Li4CaPbTa4O14 in Cmmm
functional: MACE-MPA-0 (machine-learned potential)
remark: doubtful: the cell and its end members may not have kept one structure
energy of mixing from Li2PbTa2O7 and Li2CaTa2O7 in the I4/mmm structure: -0.600 meV/atom